Simulation summary

r²SCAN predicts that orthorhombic calcium zirconium trioxide has an elastic compliance S11 at 0 K of 4.08 1/TPa, an elastic compliance S22 at 0 K of 4.02 1/TPa, an elastic compliance S33 at 0 K of 4.75 1/TPa, an elastic compliance S12 at 0 K of -0.80 1/TPa, an elastic compliance S13 at 0 K of -1.50 1/TPa and an elastic compliance S23 at 0 K of -0.99 1/TPa.
r²SCAN gives β-MoB2 [R-3m] an elastic compliance sum S11 + S12 at 0 K of 1.62 1/TPa, an elastic compliance S13 at 0 K of -0.40 1/TPa and an elastic compliance S33 at 0 K of 1.69 1/TPa.
r²SCAN gives the strontium nickel phosphide SrNi2P2 [I4/mmm] an elastic compliance sum S11 + S12 at 0 K of 7.80 1/TPa, an elastic compliance S13 at 0 K of -5.24 1/TPa and an elastic compliance S33 at 0 K of 18.5 1/TPa.
r²SCAN gives 2H-copper aluminum dioxide [P6_3/mmc] an elastic compliance sum S11 + S12 at 0 K of 2.75 1/TPa, an elastic compliance S13 at 0 K of -0.41 1/TPa and an elastic compliance S33 at 0 K of 1.85 1/TPa.
r2SCAN+rVV10 predicts that chalcopyrite-ordered In0.5Ga0.5As has an elastic compliance sum S11 + S12 at 0 K of 10.2 1/TPa, an elastic compliance S13 at 0 K of -5.21 1/TPa and an elastic compliance S33 at 0 K of 15.7 1/TPa.
r²SCAN gives chalcopyrite copper indium disulfide [I-42d] an elastic compliance sum S11 + S12 at 0 K of 13.8 1/TPa, an elastic compliance S13 at 0 K of -9.06 1/TPa and an elastic compliance S33 at 0 K of 22.5 1/TPa.
r²SCAN predicts that AlB2-type magnesium diboride has an elastic compliance sum S11 + S12 at 0 K of 2.08 1/TPa, an elastic compliance S13 at 0 K of -0.23 1/TPa and an elastic compliance S33 at 0 K of 3.71 1/TPa.
r2SCAN+U predicts that perovskite YTiO3 [Pnma] has an elastic compliance S11 at 0 K of 5.73 1/TPa, an elastic compliance S22 at 0 K of 6.09 1/TPa, an elastic compliance S33 at 0 K of 4.87 1/TPa, an elastic compliance S12 at 0 K of -2.74 1/TPa, an elastic compliance S13 at 0 K of -2.06 1/TPa and an elastic compliance S23 at 0 K of -0.76 1/TPa.
r²SCAN gives the terbium manganese silicide TbMn2Si2 [I4/mmm] an elastic compliance sum S11 + S12 at 0 K of 5.57 1/TPa, an elastic compliance S13 at 0 K of -1.33 1/TPa and an elastic compliance S33 at 0 K of 6.00 1/TPa.
r²SCAN predicts that θ-copper dialuminide has an elastic compliance sum S11 + S12 at 0 K of 4.45 1/TPa, an elastic compliance S13 at 0 K of -1.48 1/TPa and an elastic compliance S33 at 0 K of 6.05 1/TPa.
r2SCAN+rVV10 gives beta-gallium monoselenide an elastic compliance sum S11 + S12 at 0 K of 8.02 1/TPa, an elastic compliance S13 at 0 K of -2.21 1/TPa and an elastic compliance S33 at 0 K of 31.2 1/TPa.
r2SCAN+U gives yttrium orthocobaltite [Pnma] an elastic compliance S11 at 0 K of 4.87 1/TPa, an elastic compliance S22 at 0 K of 3.04 1/TPa, an elastic compliance S33 at 0 K of 4.63 1/TPa, an elastic compliance S12 at 0 K of -0.87 1/TPa, an elastic compliance S13 at 0 K of -2.31 1/TPa and an elastic compliance S23 at 0 K of -0.74 1/TPa.
r²SCAN gives ordered Ge0.125Si0.875O2 [P3_121] an elastic compliance sum S11 + S12 at 0 K of 11.0 1/TPa, an elastic compliance S13 at 0 K of -1.66 1/TPa and an elastic compliance S33 at 0 K of 9.88 1/TPa.
r2SCAN+U gives the strontium cobalt oxide SrCo6O11 [P6_3/mmc] an elastic compliance sum S11 + S12 at 0 K of 2.35 1/TPa, an elastic compliance S13 at 0 K of -0.89 1/TPa and an elastic compliance S33 at 0 K of 4.26 1/TPa.
r²SCAN gives YSn2 intermetallic [Cmcm] an elastic compliance S11 at 0 K of 13.4 1/TPa, an elastic compliance S22 at 0 K of 15.9 1/TPa, an elastic compliance S33 at 0 K of 11.0 1/TPa, an elastic compliance S12 at 0 K of -4.65 1/TPa, an elastic compliance S13 at 0 K of -4.72 1/TPa and an elastic compliance S23 at 0 K of -2.39 1/TPa.
r²SCAN predicts that epsilon1-Cu3Ge [Pmmn] has an elastic compliance S11 at 0 K of 6.82 1/TPa, an elastic compliance S22 at 0 K of 7.94 1/TPa, an elastic compliance S33 at 0 K of 8.09 1/TPa, an elastic compliance S12 at 0 K of -2.29 1/TPa, an elastic compliance S13 at 0 K of -2.44 1/TPa and an elastic compliance S23 at 0 K of -3.10 1/TPa.
r²SCAN predicts that the calcium niobium oxide CaNb3O6 [Immm] has an elastic compliance S11 at 0 K of 5.21 1/TPa, an elastic compliance S22 at 0 K of 3.52 1/TPa, an elastic compliance S33 at 0 K of 3.65 1/TPa, an elastic compliance S12 at 0 K of -1.07 1/TPa, an elastic compliance S13 at 0 K of -1.31 1/TPa and an elastic compliance S23 at 0 K of -0.92 1/TPa.
r²SCAN gives europium iron arsenide [I4/mmm] an elastic compliance sum S11 + S12 at 0 K of 8.48 1/TPa, an elastic compliance S13 at 0 K of -4.48 1/TPa and an elastic compliance S33 at 0 K of 17.8 1/TPa.
r²SCAN gives lithium niobate-type magnesium titanium trioxide an elastic compliance sum S11 + S12 at 0 K of 2.59 1/TPa, an elastic compliance S13 at 0 K of -0.87 1/TPa and an elastic compliance S33 at 0 K of 4.26 1/TPa.
r2SCAN+rVV10 predicts that MgZnSe2 [P-4m2] has an elastic compliance sum S11 + S12 at 0 K of 16.1 1/TPa, an elastic compliance S13 at 0 K of -10.1 1/TPa and an elastic compliance S33 at 0 K of 25.6 1/TPa.
r2SCAN+rVV10 predicts that hexagonal gallium monotelluride [P6_3/mmc] has an elastic compliance sum S11 + S12 at 0 K of 10.4 1/TPa, an elastic compliance S13 at 0 K of -2.91 1/TPa and an elastic compliance S33 at 0 K of 35.9 1/TPa.
r²SCAN gives SrPdIn2 intermetallic [Cmcm] an elastic compliance S11 at 0 K of 18.5 1/TPa, an elastic compliance S22 at 0 K of 25.4 1/TPa, an elastic compliance S33 at 0 K of 18.2 1/TPa, an elastic compliance S12 at 0 K of -8.63 1/TPa, an elastic compliance S13 at 0 K of -8.91 1/TPa and an elastic compliance S23 at 0 K of -2.94 1/TPa.
r²SCAN predicts that the calcium silicide Ca5Si3 [I4/mcm] has an elastic compliance sum S11 + S12 at 0 K of 11.4 1/TPa, an elastic compliance S13 at 0 K of -4.85 1/TPa and an elastic compliance S33 at 0 K of 20.3 1/TPa.
r²SCAN gives copper germanium sulphide [Imm2] an elastic compliance S11 at 0 K of 13.3 1/TPa, an elastic compliance S22 at 0 K of 9.12 1/TPa, an elastic compliance S33 at 0 K of 17.8 1/TPa, an elastic compliance S12 at 0 K of -0.03 1/TPa, an elastic compliance S13 at 0 K of -8.60 1/TPa and an elastic compliance S23 at 0 K of -5.15 1/TPa.